Q: What does HSE06-D3(BJ)//r²SCAN+rVV10 give for the reaction O-H* + ZrCp(NMe2)3 → O-Zr(C5H5)(NMe2)2* + HNMe2 (ZrCp(NMe2)3 = (cyclopentadienyl)tris(dimethylamido)zirconium) at a full inhibitor layer of aniline (bound by aniline + OH* → C6H6N* + H2O; 4.2 per nm²) on OH-terminated amorphous HfO2 (6.7 OH nm⁻²) (cell footprint 1.19 nm²) (remark: not checked against measurements; a surface atom is drawn up, over an unknown barrier; one patch of a glass that a learned potential made)?
A: The reaction energy with the products still adsorbed, referenced to the separated reactants is 1.26 eV and the ΔE_rxn (separated reactants → separated products) is 0.83 eV.

Q: What does transition-state theory on optB88-vdW//r²SCAN+rVV10 give for trichloro(cyclopentadienyl)hafnium adsorbed on a full inhibitor layer of aniline (bound by aniline → C6H6N* + ½ H2; 2.7 per nm²) on bare tungsten(110) (cell footprint 1.48 nm²) (remark: not checked against measurements; with estimated vibrations)?
A: The Arrhenius activation energy of molecular desorption at 250 °C is 0.75 eV, the log10 of the first-order rate constant for molecular desorption in s⁻¹ at 150 °C is 8.8, the log10 of the first-order rate constant for molecular desorption in s⁻¹ at 250 °C is 10.6 and the log10 of the first-order rate constant for molecular desorption in s⁻¹ at 350 °C is 11.7.